Calculated properties

## SrBaTi$_{2}$N$_{4}$ in P4mm
PBEsol results
remark: doubtful
total (electronic + ionic) dielectric constant: 38.1

## Zr4AgAu3Zn4 in Imm2
SevenNet-0 (machine-learned potential) results
average volume per atom: 18.4 Å3/atom